Simulation summary

Crystal & Space group & System & Functional & Remark & Result \\
\hline
HgCd$_4$S$_5$ & #160 & - & DFT (r2SCAN) & - & formation energy per atom -0.69 eV per atom \\
AlS & #160 & fluorine in an interstitial position & the study of a defect in DD-RSH-CAM (with r²SCAN+rVV10's lattice and size correction) & - & donor level below the CBM (DD-RSH-CAM) 0.47 eV; DD-RSH-CAM acceptor ionisation energy of the defect, measured from the valence band edge 2.23 eV; deepest defect level from the nearest band edge (DD-RSH-CAM) 0.47 eV \\
hexagonal MnNiGe & - & - & DFT (r2SCAN) & - & shear modulus μ 67 GPa; Young's modulus of elasticity 173 GPa \\
Ti4Ta2Nb5 & P-1 & (023) surface & DFT (r2SCAN) & - & electron work function 4.44 eV \\
NaSr$_3$Be$_3$(BO$_3$)$_3$F$_4$ & #160 & - & HSEsol & - & computed E$_{gap}$ 6.74 eV \\
Sr32V7MoN32 & P1 & - & DFT (r2SCAN) & - & largest atomic magnetic moment 0.03 μB; saturation magnetic polarisation J$_s$ 0.01 T \\
Cd$_2$TeSe & #115 & - & hybrid DFT (HSE06) & - & computed minimum vertical gap between the valence and conduction bands 1.35 eV; computed band gap including spin-orbit coupling 1.11 eV \\
Ba$_3$Dy$_4$O$_9$ & #155 & - & hybrid DFT (HSE06) & 4f levels left out & computed minimum vertical gap between the valence and conduction bands 4.72 eV \\
Fe$_6$CoSi & #166 & elements: metals & DFT (r2SCAN) & - & lowest antisite pair formation energy 0.01 eV \\
Bi2SbSe & R-3m & (11-23) surface & r²SCAN+rVV10 & perhaps lowered by a distortion & γ$_{surf}$ 0.30 J/m^2 \\
Si$_2$BAs & #160 & - & r²SCAN+rVV10 & - & formation energy per atom 0.08 eV per atom \\
Ag$_3$BiSe$_4$ & #12 & (111)-oriented surface & DFT (r2SCAN) & - & γ$_{surf}$ 0.40 J/m^2 \\
In$_2$Ge$_2$O$_7$ & #227 & put: acceptor, on: cation, density: 19, kelvin: 700, level: hse06-edges, depth: 1.3 & py-sc-fermi, on r²SCAN's energies with HSE06's band edges & with a chosen level of 1.3 eV & log₁₀(p/cm⁻³) at 700 K 8.7; E$_F$ − E$_{VBM}$ (T = 700 K) 1.81 eV \\
BiCuO$_2$ & #11 & - & DFT (r2SCAN) & - & high-frequency dielectric constant ε$_∞$ (r2SCAN) 6.58 \\
Ti2GeSi3 & Pmmn & dilute Mo solute & DFT (r2SCAN) & - & Ti-site substitutional solution enthalpy of Mo -0.18 eV; E$_{sol}$(Mo_Ti) at the solubility limit 1.13 eV; Mo_Ti defect relaxation volume ΔV$_{rel}$ -1.3 Å3 \\
CoAl$_2$ & #225 & (110)-oriented surface, no spin & DFT (r2SCAN) & - & electron work function 4.49 eV \\